Q: What does DFT-r2SCAN give for Sb substituting for Mg (Sb_Mg) in BaMgSiS4 (P2_1/m) (1 of 4 replaced)?
A: The substitution energy is 4.12 eV.

Task: estimate the OFR2 result for Si substituting for As (Si_As) (site 2 of 2) in B5P2As2Sb (R3m) (1 of 6 replaced).
Answer: substitution energy 0.59 eV